First-principles data

Hg2O(NO3) in P2_1/c, monoclinic
functional: r2SCAN+rVV10 and r2SCAN
averaged LO-phonon energy ELO: 26 meV

TiRuAl2 in F-43m
functional: r2SCAN
averaged LO-phonon energy ELO: 34 meV

chalcopyrite ZnSnP2 in I-42d, tetragonal
functional: r2SCAN
averaged LO-phonon energy ELO: 42 meV

c-Na3SbS4
functional: r2SCAN
averaged LO-phonon energy ELO: 21 meV